Computed values

PBEsol gives a neutral oxygen interstitial (O_i) in Zn2Au2MgBa (space group C2/m, #12) (24-atom simulation cell, with respect to the elemental phases) a formation energy E_f of -3.22 eV.